Simulation summary

Cu3Nb2Ni3Ru3Ta (P-1, No. 2) by SevenNet-0 (machine-learned potential) (remark: doubtful: it relaxed to a cell whose proportions differ from the given one's by over 8%) -> GH 26.19 GPa, isotropic Young's modulus in the Voigt–Reuss–Hill (VRH) scheme 75.01 GPa, highest zone-center phonon frequency of the computed cell 211.0 cm^-1, enthalpy of mixing ΔH_mix from the Pmmm end members NbRuNiCu and TaRuNiCu -1.116 meV/atom, ν_VRH 0.432, polycrystalline P-wave velocity 4.603 km/s
Ga3AlP3Sb (R3m) by GGA-PBEsol -> E_form -0.28 eV atom⁻¹
Ni2Si3 (P6_3/mmc, No. 194) by rMS-RPBEl -> density of electronic states g(E) within roughly 0.2 eV on either side of the Fermi level 0.272 states/eV per atom
InGaSSe (Cm) by r2SCAN+D4 -> electron effective mass 0.28 m0
Al2Au2Se3Te (C2, No. 5) by r²SCAN (remark: without LO-TO splitting) -> highest optical phonon frequency at Γ 365 cm^-1
LaLuY2O6 (Pm), +1% uniaxial strain along [100] by HSE06+BSE -> n_BSE(589 nm) 2.146
Cd2Pb2SeTe3 (R3m), on the lattice of Cd2Hg2SeTe3 by r²SCAN -> lowest q = 0 optical phonon frequency ν_opt (minus sign if imaginary) -33.71 cm^-1
AuAg2Zn (I4/mmm) by r²SCAN -> atomic volume 16.5 Å3/atom
Au3Se4V (P-43m, No. 215) by DSH -> calculated VBM–CBM gap 1.55 eV
RhF3 (R-3c) by r²SCAN -> orientationally averaged electronic relative permittivity εr,∞ 5.420, directionally averaged long-wavelength refractive index 2.328
Pb6SSe5 (C2/m, No. 12), +1% biaxial strain in the (100) plane, other dimensions held by HISS -> calculated min. direct gap 0.972 eV, E_strain 2.170 meV/atom, mean in-plane stress (negative in compression) 1.190 GPa
ZrNiAl-type LaPdSn by MS1 -> calculated VBM–CBM gap 0.00 eV
rock-salt CaO (Fm-3m) by revTPSS -> E_form -3.02 eV atom⁻¹; vs experiment: formation enthalpy -635.5 kJ/mol (NaCl type)
Ta3W (Pm-3n, No. 223) by r2SCAN+SOC -> density of electronic states g(E) within roughly 0.2 eV on either side of the Fermi level 1.103 states/eV per atom
lead zirconate (R-3, No. 148) by r²SCAN -> E_form -2.68 eV atom⁻¹
AgCdKSSe (P-1, No. 2) by r2SCAN+D3(BJ) (remark: doubtful: it includes the strain energy of another functional's geometry) -> E_form -0.80 eV atom⁻¹